Simulation summary

compound	system	functional	remark	result
rhombohedral (R3m) InGaZnO4 in which 6.25% of the In is replaced by Ta ([Ta] = 7.7×10²⁰ cm⁻³)	crystal with Ga and Zn in separate layers, periodic array of neutral dopants, at the undoped r2SCAN lattice, no spin-orbit coupling	TASK on r²SCAN geometries	not checked against measurements; the mass is rough, as the band is strongly mixed	band velocity relative to the undoped band's (corrected for the array's band folding, at the Fermi surface) 0.84
ZnO (space group P63mc) doped with 1.2×10²¹ cm⁻³ La (2.78% of the Zn sublattice)	periodic array of neutral dopants, at the undoped r2SCAN lattice, no spin-orbit coupling	LAK on r²SCAN geometries	not checked against measurements	band velocity relative to the undoped band's (corrected for the array's band folding, at the Fermi surface) 0.99; spectral weight kept by the unfolded band (at the Fermi surface) 94 %; share of the band on La (at the Fermi surface) 1.4 %; share of the band on the replaced atom before doping (at the Fermi surface) 1.2 %
InGaZnO4 (space group R3m) doped with 3.1×10²¹ cm⁻³ Zr on 25% of the Zn sites	crystal with Ga and Zn in separate layers, periodic array of neutral dopants, at the undoped r2SCAN lattice, no spin-orbit coupling	TASK on r²SCAN geometries	not checked against measurements	band velocity relative to the undoped band's (corrected for the array's band folding, at the Fermi surface) 0.94; spectral weight kept by the unfolded band (at the Fermi surface) 81 %; share of the band on Zr (at the Fermi surface) 7.6 %; share of the band on the replaced atom before doping (at the Fermi surface) 1.9 %
SiGe:P (F-43m, N_P = 8.7×10²⁰ cm⁻³, 3.7% of Ge sites)	ordered alloy, periodic array of neutral dopants, at the undoped r2SCAN lattice, no spin-orbit coupling	HSE06 on r²SCAN geometries	not checked against measurements	band velocity relative to the undoped band's (corrected for the array's band folding, at the Fermi surface) 0.99; spectral weight kept by the unfolded band (at the Fermi surface) 95 %; share of the band on P (at the Fermi surface) 5.3 %; share of the band on the replaced atom before doping (at the Fermi surface) 2.0 %
Si (Fd-3m) with C on 0.463% of the Si sites (2.3×10²⁰ cm⁻³)	periodic array of neutral dopants, at the undoped r2SCAN lattice, no spin-orbit coupling	DFT (r2SCAN)	not checked against measurements	band velocity relative to the undoped band's (corrected for the array's band folding, conduction band, at the level that one electron per dopant would reach) 0.97; spectral weight kept by the unfolded band (conduction band, at the level that one electron per dopant would reach) 98 %; share of the band on C (conduction band, at the level that one electron per dopant would reach) 1.0 %; share of the band on the replaced atom before doping (conduction band, at the level that one electron per dopant would reach) 0.5 %
SiGe (F-43m) with B on 3.12% of the Ge sites (7.3×10²⁰ cm⁻³)	ordered alloy, periodic array of neutral dopants, at the undoped r2SCAN lattice, no spin-orbit coupling	DFT (r2SCAN)	not checked against measurements	band velocity relative to the undoped band's (corrected for the array's band folding, at the Fermi surface) 0.99; spectral weight kept by the unfolded band (at the Fermi surface) 98 %; share of the band on B (at the Fermi surface) 1.5 %; share of the band on the replaced atom before doping (at the Fermi surface) 1.9 %
InGaZnO4 (space group R3m) doped with 3.1×10²¹ cm⁻³ Zr on 25% of the In sites	crystal with Ga and Zn in separate layers, periodic array of neutral dopants, at the undoped r2SCAN lattice, no spin-orbit coupling	DFT (r2SCAN)	not checked against measurements	band velocity relative to the undoped band's (corrected for the array's band folding, at the Fermi surface) 0.89; spectral weight kept by the unfolded band (at the Fermi surface) 84 %; share of the band on Zr (at the Fermi surface) 7.1 %; share of the band on the replaced atom before doping (at the Fermi surface) 6.0 %
InP:Te (F-43m, N_Te = 6.1×10²⁰ cm⁻³, 3.12% of P sites)	periodic array of neutral dopants, at the undoped r2SCAN+rVV10 lattice, no spin-orbit coupling	HSE06 on r²SCAN geometries	not checked against measurements	band velocity relative to the undoped band's (corrected for the array's band folding, at the Fermi surface) 1.01; spectral weight kept by the unfolded band (at the Fermi surface) 99 %; share of the band on Te (at the Fermi surface) 1.9 %; share of the band on the replaced atom before doping (at the Fermi surface) 1.3 %
3C-SiC (F-43m) with Sb on 3.12% of the C sites (1.5×10²¹ cm⁻³)	periodic array of neutral dopants, at the undoped r2SCAN lattice, no spin-orbit coupling	LAK on r²SCAN geometries	not checked against measurements	band velocity relative to the undoped band's (corrected for the array's band folding, at the Fermi surface) 1.02; spectral weight kept by the unfolded band (at the Fermi surface) 70 %; share of the band on Sb (at the Fermi surface) 6.1 %; share of the band on the replaced atom before doping (at the Fermi surface) 0.8 %
3C-SiC:Ga (F-43m, 0.926% of Si sites, [Ga] = 4.5×10²⁰ cm⁻³)	periodic array of neutral dopants, at the undoped r2SCAN lattice, no spin-orbit coupling	LAK on r²SCAN geometries	not checked against measurements; the mass is rough, as the band is strongly mixed	band velocity relative to the undoped band's (corrected for the array's band folding, at the Fermi surface) 0.89
zinc-blende SiC (3C, F-43m) with 6.25% Ge substitution on the C sublattice (3.0×10²¹ dopants/cm³)	periodic array of neutral dopants, at the undoped r2SCAN lattice, no spin-orbit coupling	LAK on r²SCAN geometries	not checked against measurements	band velocity relative to the undoped band's (corrected for the array's band folding, conduction band, at the level that one electron per dopant would reach) 1.01; spectral weight kept by the unfolded band (conduction band, at the level that one electron per dopant would reach) 86 %; share of the band on Ge (conduction band, at the level that one electron per dopant would reach) 5.2 %; share of the band on the replaced atom before doping (conduction band, at the level that one electron per dopant would reach) 1.4 %
ZnO (P63mc) with Al on 2.08% of the Zn sites (8.8×10²⁰ cm⁻³)	periodic array of neutral dopants, at the undoped r2SCAN lattice, no spin-orbit coupling	DFT (r2SCAN)	not checked against measurements	band velocity relative to the undoped band's (corrected for the array's band folding, at the Fermi surface) 1; spectral weight kept by the unfolded band (at the Fermi surface) 99 %; share of the band on Al (at the Fermi surface) 0.4 %; share of the band on the replaced atom before doping (at the Fermi surface) 0.9 %